Q: What does GGA-PBEsol give for cubic InAuHf (F-43m)?
A: The computed VBM–CBM gap is 0.37 eV.

Q: What does HSE give for monoclinic TiO2 (C2/m)?
A: The computed VBM–CBM gap is 3.86 eV.
Experiment gives TiO2 (phase not stated) a band gap of 3.2 eV (pure).

Task: estimate the r²SCAN result for cubic Tc2TaHf (Fm-3m).
Answer: computed VBM–CBM gap 0.00 eV

Task: estimate the r²SCAN result for triclinic Al19Ga2NiLaNa2O35 (P-1).
Answer: computed VBM–CBM gap 3.18 eV

Q: What does HSE give for NaLuI4 (P2/c)?
A: The computed VBM–CBM gap is 4.24 eV.

Q: What does HSE06+D3 give for triclinic Au4Sb4P8BrF47 (P1)?
A: The computed VBM–CBM gap is 4.75 eV.

Task: estimate the r²SCAN result for rhombohedral Zr6Tb6N11 (R-3m) (remark: 4f levels left out).
Answer: computed VBM–CBM gap 0.00 eV

Q: What does G0W0 with spin-orbit coupling give for B3 AlAs?
A: The computed VBM–CBM gap is 2.35 eV.
Experimentally, AlAs (F-43m) has a band gap of 2.16 eV (cubic, indirect).

Task: estimate the DD-r2SCANH with spin-orbit coupling result for K12PdTi11S30 (P1).
Answer: computed VBM–CBM gap 1.59 eV

Task: estimate the HSE result for orthorhombic TiSm2O5 (remark: 4f levels left out).
Answer: computed VBM–CBM gap 5.19 eV
Experiment gives TiSm2O5 (Pnma) an optical gap of 4.7 eV (film, 298 K, oxidised Sm/TiO2 bilayer on quartz, Tauc plot).

Q: What does HSE give for tetragonal InNaGeSe4 (I-4)?
A: The computed VBM–CBM gap is 2.69 eV.

Q: What does r²SCAN give for trigonal PtTi2B3 (P-3m1)?
A: The computed VBM–CBM gap is 0.00 eV.